First-principles data

We ran DFT-PBEsol on a (101) slab of Zr4NiAg [P4/mcc] (6.2 Å film) and found that its work function Φ is 3.63 eV.
When a (110) film of Au3Sn2Sb (about 13 Å thick (on the ordered crystal's own axes), with Si for the outermost Sn) is calculated with HISS, the work function Φ is 4.97 eV.
When a (110) slab of HfTiMoCo [F-43m] (6.6 Å film) is calculated with DFT-r2SCAN, the work function Φ is 4.41 eV.
We ran DFT-HSE06 on a thin (100)-oriented layer of MgLa2Ga2 (about 8 Å thick (on the ordered crystal's own axes), with Si for the outermost Ga) and found that its work function Φ is 2.49 eV.
We ran DFT (LDA) on a (111) slab of L12 Pt3Sn (11.6 Å film) and found that its work function Φ is 5.50 eV.
We ran DFT-PBEsol on the (001) surface of Sc3SiSe2 [Immm] (11.5 Å film) and found that its work function Φ is 3.20 eV.
We ran DFT-HSE06 on a thin (100)-oriented layer of MgY2S3 (about 8 Å thick ({110} on the underlying cubic axes)) and found that its work function Φ is 2.88 eV.
When a (10-10) slab of NiCu2Zn3 [P-3m1] (7.1 Å film) is calculated with r2SCAN+rVV10, the work function Φ is 4.67 eV.
We ran DFT-r2SCAN on a (100) slab of LaRuPdSi2 [I-4m2] (10.3 Å film) and found that its work function Φ is 4.00 eV.
When the (11-20) surface of Pd3Ge4 [R-3m] (9.8 Å film) is calculated with DFT (LDA), the work function Φ is 4.78 eV.
We ran DFT (LDA) on the (110) surface of Nb3In [P4/mmm] (9.6 Å film) and found that its work function Φ is 4.58 eV.
We ran DFT-PBEsol on a (11-20) slab of Ti3Ru4Zn [R-3m] (6.4 Å film) and found that its work function Φ is 4.72 eV.
When a sheet of TaNi2Te2 [Pnma] (1 layer) is calculated with DFT (LDA), the work function Φ is 4.52 eV.
When a (110) slab of Hf2FeIn [P4/mmm] (6.4 Å film) is calculated with DFT-r2SCAN, the work function Φ is 4.13 eV.
When a (100) slab of NiCu2Al [I4/mmm] (5.3 Å film) is calculated with DFT-HSE06 (remark: doubtful), the work function Φ is 4.47 eV.
When a freestanding sheet of PtV2Te6 is calculated with DFT-HSE06, the work function Φ is 5.37 eV.
We ran DFT-PBEsol on a (001) film of Ni5GeAs2 (about 11 Å thick (on the ordered crystal's own axes), with P for the outermost As) and found that its work function Φ is 5.27 eV.
We ran DFT-PBEsol on the (10-10) surface of YAgSn [P63mc] (4.0 Å film) and found that its work function Φ is 4.20 eV.
When the (001) surface of TaVSi [Pnma] (11.8 Å film) is calculated with HSE12s, the work function Φ is 4.30 eV.
We ran DFT-r2SCAN on a (100) slab of Pd2Cu2InSn [I4mm] (7.5 Å film) and found that its work function Φ is 4.53 eV.
When a (101) slab of Ti2Ge [I4/mcm] (15.6 Å film) is calculated with SCAN+rVV10, the work function Φ is 3.73 eV.
When a (10-10) slab of Sr3PtGa3Ge2 [P-62m] (18.6 Å film) is calculated with HSE12s, the work function Φ is 2.78 eV.
We ran BEEF-vdW on a (010) slab of MoRuGe4 [P21/m] (5.2 Å film) and found that its work function Φ is 4.70 eV.
When a freestanding sheet of TaGeTe4 [Cmc21] (2 layers) is calculated with rVV10, the work function Φ is 4.64 eV.